Simulation summary

| compound | system | theory | remark | result |
|---|---|---|---|---|
| bare NiAl(110) | surface Al atom (bonded to 6 Ni and 2 Al, and to F of the adsorbate; 0.2 Å above the adsorbate-free surface's top heavy atom; one of 2 alike) beside intact adsorbed SiF4, coverage 1.08 per nm² | PBEsol ΔSCF on r²SCAN+rVV10 geometries | its lab check passed, but had no case like this; partly dissociated, with a bond stretched by over 18%; its calibration, in a metal, may not carry over | binding energy of the Al 2p3/2 photoemission line (zero at the Fermi level, calibrated using one measured line) 73.04 eV |
| amorphous Al2O3 with 7.2 F per nm² | surface Al atom (bonded to F and 3 O; 1.6 Å below the adsorbate-free surface's top heavy atom) beside intact adsorbed AlEt3, coverage 0.90 per nm² | r²SCAN ΔSCF on r²SCAN+rVV10 geometries | its lab check passed, but had no case like this; one small patch, and a learned potential made the glass; the surface is metastable, as it has a lower form; partly dissociated, with a bond stretched by over 18%; its calibration, in a metal, may not carry over; a bond of the surface opens | Al 2p3/2 BE (vs. E_vac of the adsorbate-free surface, one-point calibration to experiment) 81.11 eV |
| RuAl(110) (clean surface) | surface Al atom (bonded to 6 Ru and 3 Al, and to Ti of the adsorbate; level with the adsorbate-free surface's top heavy atom) beside intact adsorbed Ti(NMe2)4, coverage 1.00 × 10¹⁴ cm⁻² | RPBE ΔSCF on r²SCAN+rVV10 geometries | its lab check passed, but had no case like this; its calibration, in a metal, may not carry over | binding energy of the Al 2p3/2 photoemission line (zero at the Fermi level, calibrated using one measured line) 72.03 eV |
| α-cristobalite SiO2 (101) with silanol number α_OH = 4.9 nm⁻² (single silanols) | Al atom (bonded to 3 N, and to O of the surface) of intact adsorbed Al(NMe2)3, coverage 0.61 × 10¹⁴ cm⁻² | HSE06 ΔSCF on r²SCAN+rVV10 geometries | its lab check passed, but had no case like this; its calibration, in a metal, may not carry over; at best metastable, as a reacted form is lower | Al 2p3/2 BE (vs. E_vac of the adsorbate-free surface, one-point calibration to experiment) 79.14 eV |